Computed values

crystal	symmetry	functional	result
Cs3Mg2HgCl9	P-3m1	r2SCAN+rVV10	hole mass (in the ab plane) 2.0 m_e; hole mass (along c) 6.7 m_e
MgCdMnF6	P-31c	r2SCAN+U	hole mass (in the ab plane) 37 m_e
ordered K0.25Na0.5Li0.25H	Cmcm	r2SCAN meta-GGA	hole mass (along a) 1.2 m_e; hole mass (along c) 3.2 m_e; hole mass (along b) 4.3 m_e
ordered Rb1.5Li0.5CuCl4	C2/m	r2SCAN+rVV10	hole mass (along b) 0.66 m_e
ordered Cs0.5Rb0.5CaSb	P4mm	r2SCAN+rVV10	hole mass (in the ab plane) 3.0 m_e; hole mass (along c) 6.2 m_e
α-MnTe2O5	-	r2SCAN+U	hole mass (along c) 19 m_e
C10H15NO	P21	r2SCAN+rVV10	hole mass (along b) 8.1 m_e; hole mass (at 26° from [10−1]) 11 m_e; hole mass (at 5° from [101]) 30 m_e
DyBi2O4I	P4/mmm	r2SCAN meta-GGA	hole mass (in the ab plane) 0.51 m_e
CaBr2·6H2O	P321	r2SCAN+rVV10	hole mass (along c) 0.54 m_e
Cs2FeMoS4	Fddd	r2SCAN+rVV10	hole mass (along a) 0.61 m_e; hole mass (along c) 5.0 m_e; hole mass (along b) 7.4 m_e
Na4FeSbO6	C2	r2SCAN+U	hole mass (at 6° from the normal to the bc plane) 11 m_e; hole mass (along b) 12 m_e; hole mass (at 6° from c) 23 m_e
CdAu2F8	P4/mcc	r2SCAN meta-GGA	hole mass (in the ab plane) 3.3 m_e; hole mass (along c) 3.3 m_e
RaGdAgTe3	Cmcm	r2SCAN+rVV10	hole mass (along a) 0.27 m_e; hole mass (along c) 0.77 m_e; hole mass (along b) 0.86 m_e
Na2CeYS4	P2/m	r2SCAN meta-GGA	hole mass (along b) 14 m_e
ordered Cs1.5Rb0.5MnCl4	P-3m1	r2SCAN+U+rVV10	hole mass (in the ab plane) 7.2 m_e
BaMgSbF	P4/nmm	r2SCAN+rVV10	hole mass (in the ab plane) 0.41 m_e
LiPuI3	P21/m	r2SCAN+rVV10	hole mass (along b) 0.90 m_e; hole mass (at 7° from c) 6.9 m_e; hole mass (at 7° from the normal to the bc plane) 16 m_e
Li2MnO2F	P-1	r2SCAN+U	hole mass (at 16° from the normal to the bc plane) 1.9 m_e; hole mass (at 16° from b) 11 m_e
YCd3P3	P63/mmc	r2SCAN meta-GGA	hole mass (in the ab plane) 0.34 m_e; hole mass (along c) 1.3 m_e
Sr2Ag2NpS5	C2/m	r2SCAN meta-GGA	hole mass (along b) 0.66 m_e; hole mass (at 10° from the normal to the ab plane) 3.1 m_e
RbSrZnCl5	C2/c	r2SCAN+rVV10	hole mass (at 14° from [101]) 5.4 m_e; hole mass (at 9° from [10−1]) 7.5 m_e; hole mass (along b) 14 m_e
SnF4 (tin(IV) fluoride)	P21/c	r2SCAN+rVV10	hole mass (along b) 6.7 m_e; hole mass (at 10° from the normal to the bc plane) 7.8 m_e; hole mass (at 10° from c) 14 m_e
Pmnb lithium manganese silicate	-	r2SCAN+U	hole mass (along a) 14 m_e; hole mass (along c) 18 m_e
CaNbWO6	Pc	r2SCAN+U	hole mass (along b) 1.2 m_e; hole mass (along a) 1.6 m_e